Simulation summary

Ni2CoSe4 (C2/m)
functional: hybrid DFT (HSE06)
electronic density of states near the Fermi level (within about 0.2 eV): 0.349 states/eV per atom

ZrMoCN (R3m)
functional: DFT-PBEsol
electronic density of states near the Fermi level (within about 0.2 eV): 0.368 states/eV per atom
average electron speed at the Fermi level: 5.053 10⁵ m/s

Nb4B2TiSe (P-6m2)
functional: MS-PBEl
electronic density of states near the Fermi level (within about 0.2 eV): 0.688 states/eV per atom

Ni2CoRu5 (I4/mmm), 4 GPa
functional: optB88-vdW
electronic density of states near the Fermi level (within about 0.2 eV): 1.194 states/eV per atom
spin polarization near the Fermi level: -4.27 %
maximum local spin moment: 1.094 μB

GaPu (P4/mmm)
functional: DFT (LDA)
remark: not the ground state
electronic density of states near the Fermi level (within about 0.2 eV): 1.915 states/eV per atom
average electron speed at the Fermi level: 2.113 10⁵ m/s
spin polarization near the Fermi level: 54.89 %
maximum local spin moment: 4.562 μB

GaMg2Zr (I4/mmm), cell parameters taken from ZrIn2Ga
functional: HISS+SOC
electronic density of states near the Fermi level (within about 0.2 eV): 0.668 states/eV per atom
average electron speed at the Fermi level: 4.500 10⁵ m/s

BaLuCuFeO5 (P4mm), +1.5% uniaxial strain along [110]
functional: MS-PBEl
remark: not the ground state
electronic density of states near the Fermi level (within about 0.2 eV): 0.127 states/eV per atom
spin polarization near the Fermi level: 15.23 %
maximum local spin moment: 3.956 μB

aluminum monotelluride (Fm-3m)
functional: PBEsol+SOC
electronic density of states near the Fermi level (within about 0.2 eV): 0.429 states/eV per atom

Sc5SeS4 (R-3m)
functional: optB88-vdW
electronic density of states near the Fermi level (within about 0.2 eV): 0.593 states/eV per atom

Co4WTi5 (P4/mmm), 4 GPa
functional: mTASK
electronic density of states near the Fermi level (within about 0.2 eV): 0.869 states/eV per atom

TaZr5Si4 (P4/m), (001) biaxial strain, ε = +1.2%
functional: DFT-PBEsol
electronic density of states near the Fermi level (within about 0.2 eV): 0.628 states/eV per atom
E_strain: 4.151 meV/atom
mean in-plane stress (negative in compression): 3.120 GPa

PdZrGe (P6_3mc)
functional: DFT (LDA)
electronic density of states near the Fermi level (within about 0.2 eV): 0.289 states/eV per atom

Ni5Ir (P-62m), 16 GPa
functional: AM05
electronic density of states near the Fermi level (within about 0.2 eV): 1.597 states/eV per atom
spin polarization near the Fermi level: -46.07 %
maximum local spin moment: 0.664 μB

Au4Cu5Ta (C2/m)
functional: DFT (r2SCAN)
electronic density of states near the Fermi level (within about 0.2 eV): 0.290 states/eV per atom

Hf4NbC4 (I4/m), -2% biaxial strain in the (001) plane
functional: TPSS
electronic density of states near the Fermi level (within about 0.2 eV): 0.457 states/eV per atom

AlIr6Zr (P4/mmm), uniaxially strained by -1% along [001]
functional: DFT (r2SCAN)
electronic density of states near the Fermi level (within about 0.2 eV): 0.780 states/eV per atom
E_strain: 1.012 meV/atom
longitudinal stress in uniaxial tension (+) or compression (−): -2.246 GPa